First-principles data

With r2SCAN+SOC, we obtain for the (11-20) surface of Zr3N2 (R3m) (8.0 Å film) an electronic density of states near the Fermi level (within about 0.2 eV) of 0.662 states/eV per atom.
Calculations on a (110)-oriented surface of Au3Sn2Sb2 (C2/m, No. 12) (12.1 Å thin film) with HSE yield an electronic density of states near the Fermi level (within about 0.2 eV) of 0.364 states/eV per atom.
With HSE, we obtain for a (11-20)-oriented surface of Ti3MoC4 (R-3m, No. 166) (4.6 Å thin film) an electronic density of states near the Fermi level (within about 0.2 eV) of 0.288 states/eV per atom.
With vdW-DF3-opt2, we obtain for a (100)-oriented film of HfGeTe (thickness ≈ 10 Å) an electronic density of states near the Fermi level (within about 0.2 eV) of 0.331 states/eV per atom.
With DFT-LDA, we obtain for a (100)-oriented surface of ZrAu2Al2 (P4/nmm, No. 129) (6.1 Å thin film) an electronic density of states near the Fermi level (within about 0.2 eV) of 0.655 states/eV per atom.
With r2SCAN+rVV10, we obtain for the (101) surface of CaSc4Zn5 (P4/mmm) (9.9 Å film) an electronic density of states near the Fermi level (within about 0.2 eV) of 0.916 states/eV per atom.
Calculations on the (100) surface of PdTi2Ge2 (P4/mbm) (12.8 Å film) with r²SCAN yield an electronic density of states near the Fermi level (within about 0.2 eV) of 0.766 states/eV per atom.
With DFT-LDA, we obtain for a (101)-oriented surface of Rb2TcCl2Br4 (I4/mmm, No. 139) (17.5 Å thin film) an electronic density of states near the Fermi level (within about 0.2 eV) of 1.132 states/eV per atom.